We ran DFT-HSE06 on CaAsP$_{2}$ (P$\bar{1}$) and found that its theoretical least direct gap is 0.39 eV and its theoretical band gap with spin-orbit coupling is 0.39 eV. We ran DFT-HSE06 on Ca$_{2}$MnN$_{3}$ (Cmce) and found that its theoretical least direct gap is 1.78 eV. We ran DFT-HSE06 on NiAsO3 (P1) and found that its theoretical least direct gap is 4.36 eV, its density is 5.01 g/cm³ and its energy above competing phases is 40 meV/atom. We ran DFT-HSE06 on SbS$_{2}$ (C2/m) and found that its theoretical least direct gap is 1.84 eV. When Mg2Cd3TeS4 (I-4m2) is calculated with r2SCAN+rVV10, the theoretical least direct gap is 1.47 eV. We ran DFT-HSE06 on Zr3SnO8 (P-43m) and found that its theoretical least direct gap is 5.83 eV. When Mg4HgS5 (I-4) is calculated with DFT-HSE06, the theoretical least direct gap is 3.42 eV and the theoretical band gap with spin-orbit coupling is 3.39 eV. When SiTe (amorphous) is measured, the optical gap is 1.24 eV (mobility edge to mobility edge transition, pump-probe reflectivity). We ran DFT-HSE06 on SiTe (Cmc21) and found that its theoretical least direct gap is 1.05 eV and its theoretical band gap with spin-orbit coupling is 0.92 eV. We ran DFT-HSE06 on SrAs2O6 (P-31m) and found that its theoretical least direct gap is 5.82 eV and its theoretical band gap with spin-orbit coupling is 5.55 eV. When barium chlorate (Fdd2) is calculated with DFT-HSE06, the theoretical least direct gap is 7.40 eV, the density is 3.24 g/cm³ and the energy above competing phases is 178 meV/atom. We ran DFT-HSE06 on Mg4ZnSe5 (R3m) and found that its theoretical least direct gap is 2.97 eV, its theoretical band gap with spin-orbit coupling is 2.84 eV, its density is 3.60 g/cm³ and its energy above competing phases is 12 meV/atom. When CaZn$_{2}$O$_{3}$ (Immm) is calculated with DFT-HSE06, the theoretical least direct gap is 3.63 eV. When BeCdGe$_{2}$P$_{4}$ (I$\bar{4}$2m) is calculated with DFT-HSE06, the theoretical least direct gap is 1.06 eV and the theoretical band gap with spin-orbit coupling is 0.92 eV. We ran DFT-HSE06 on lithium ytterbium oxide (I4$_{1}$/amd) and found that its theoretical least direct gap is 4.82 eV. Experiment gives As2Se3 (phase not stated) a smallest direct gap of 2.2 eV (single crystal, optical absorption and photoconduction). We ran DFT-HSE06 on monoclinic arsenic selenide and found that its theoretical least direct gap is 2.25 eV. We ran DFT-HSE06 on Dy$_{2}$O$_{2}$(CN$_{2}$) (P$\bar{3}$m1) (remark: 4f levels left out) and found that its theoretical least direct gap is 5.21 eV and its theoretical band gap with spin-orbit coupling is 5.18 eV.